{"compound": "Rh", "space_group": "Fm-3m", "system": "free-standing 1.14 nm thick (100) film, 6 atomic layers, with 6.9 O atoms/nm² adsorbed in an ordered layer on the top face", "method": "PBEsol on rescaled r2SCAN geometries", "DOS at EF per conductor atom [states/(eV atom)]": 1.46}